{"formula": "Pt4Se3S3Te2", "case": "2D sheet", "xc": "DFT-PBE", "remark": "doubtful: it includes the strain energy of another functional's geometry", "enthalpy of mixing from the two-dimensional end members Pt2Se3Te and Pt2S3Te of the same structure type [meV/atom]": 1.188}